Calculations on Au2AgIn [P4/mmm] with PBEsol (remark: doubtful) yield an electron-phonon resistivity at 300 K of 9 μΩ·cm. With PBEsol, we obtain for Hf2CSe [R3m] an electron-phonon resistivity at 300 K of 24 μΩ·cm. With PBEsol, we obtain for MgNi2AuN [P4/mmm] an electron-phonon resistivity at 300 K of 32 μΩ·cm. With PBEsol, we obtain for ZrNi2Si2 [I4/mmm] an electron-phonon resistivity at 300 K of 12 μΩ·cm. Measurements on ZrAl (Cmcm) find a resistivity of 105 μΩ cm (293 K). Calculations on ZrAl [Pnma] with r²SCAN yield an electron-phonon resistivity at 300 K of 60 μΩ·cm. With PBEsol, we obtain for BaLuTe2 [R-3m] (keeping the BaLaTe2 lattice) an electron-phonon resistivity at 300 K of 37 μΩ·cm. With r²SCAN, we obtain for TaWMoAs3 [R3] (keeping the TaWMoP3 lattice) an electron-phonon resistivity at 300 K of 14 μΩ·cm. With r²SCAN, we obtain for Hf2Zn [I4/mmm] an electron-phonon resistivity at 300 K of 32 μΩ·cm. Calculations on CaYCuAg [F-43m] with r²SCAN yield an electron-phonon resistivity at 300 K of 17 μΩ·cm. Calculations on Ti4GaSiC2 [P-6m2] with r²SCAN yield an electron-phonon resistivity at 300 K of 20 μΩ·cm. Calculations on Ti2MoAl5 [Pmm2] with r²SCAN yield an electron-phonon resistivity at 300 K of 48 μΩ·cm. With r²SCAN, we obtain for TaTi2Al4 [I4/mmm] an electron-phonon resistivity at 300 K of 41 μΩ·cm. Calculations on ordered TaIn0.5Al0.5 [I-4m2] with PBEsol yield an electron-phonon resistivity at 300 K of 35 μΩ·cm. Calculations on Cd2ScGe [P4/mmm] (keeping the Mg2ScGe lattice) with PBEsol yield an electron-phonon resistivity at 300 K of 10 μΩ·cm. With r²SCAN, we obtain for TaNbVN3 [P-6] an electron-phonon resistivity at 300 K of 22 μΩ·cm. Calculations on HfTaW2Mo4 [P4/mmm] with r²SCAN yield an electron-phonon resistivity at 300 K of 5 μΩ·cm.